Computed values

Q: What does DFT-r2SCAN give for a neutral Ge vacancy (site 7 of 10) in SnGe5 (P3m1) (48-atom cell) (remark: doubtful)?
A: The total spin magnetic moment of the cell is 0.000 μB.

Task: estimate the DFT-PBEsol result for Ag substituting for Lu in Lu2Si2O7 (C2/m) (1 in 6).
Answer: total spin magnetic moment of the cell 2 μB and largest local magnetic moment (spin contribution) 0.746 μB

Q: What does WC give for a Cr_{Ti} center (site 1 of 2) in h-barium titanate (1-in-6 replacement)?
A: The total spin magnetic moment of the cell is 2 μB and the largest local magnetic moment (spin contribution) is 1.832 μB.

Q: What does PBEsol+D3 give for a Cd_{In} center in indium(I) bromide (InBr) (Cmcm, no. 63) (1-in-12 replacement) (remark: doubtful)?
A: The total spin magnetic moment of the cell is 0.264 μB and the largest local magnetic moment (spin contribution) is 0.083 μB.